Calculated properties

blue gold (AuIn₂), +1% biaxial strain in the (110) plane / DFT (r2SCAN) (remark: without LO-TO splitting) / top optical phonon 117 cm-1
Cu₂GeO₃ [Cc] / DFT-PBEsol / volume 12.2 Å³/atom
CaInSe₂ [P4/mmm] / DFT (r2SCAN) (remark: without LO-TO splitting) / top optical phonon 198 cm-1
C2INO [P-1], at 2 GPa / r2SCAN+D3(BJ) / volume 17.9 Å³/atom
Ge3Si5 [R3m] / hybrid DFT (HSE06) / lowest optical phonon at the zone centre (negative if imaginary) 64.87 cm⁻¹
Al2Ga2AsSb3 [Pmm2] / DFT (r2SCAN) / volume 27.5 Å³/atom
RbMgBiCl₆ [P312] / DFT (r2SCAN) (remark: without LO-TO splitting) / top optical phonon 281 cm-1
YMn2SiP [I4mm] / DFT-PBEsol / energy of formation -0.88 eV/atom
AlB₃N₄ [P4̄3m], +3% uniaxial strain along [111], other dimensions held / hybrid DFT (HSE06) / calculated band gap 4.94 eV
MgCdSi₂As₄ [I4̄], +1.2% uniaxial strain along [110] / r2SCAN+D3(BJ) / calculated band gap 1.51 eV
MnSn2 [I4/mcm] / DFT-PBEsol / energy of formation -0.05 eV/atom; vs observed: formation enthalpy = -27.4 kJ/mol (tetragonal, 298 K)
ErFe₂Si₂ [I4/mmm], -1% biaxial strain in the (001) plane / WC / spin polarisation near the Fermi level -68.77 % / largest spin moment on one atom 2.565 μB
Ga2S3 [Imm2] / evGW0@r2SCAN / calculated band gap 3.23 eV; vs observed: Ga2S3 (Cc): band gap = 2.8 eV
Pt3Cu2Ge [Cmmm] / hybrid DFT (HSE06) / energy of formation -0.39 eV/atom
MgCdSeTe [R3m] / PET-OMAD-S (machine-learned potential) / energy of formation -0.74 eV/atom
CuPN2 [I-42d] / DFT-PBEsol / volume 9.5 Å³/atom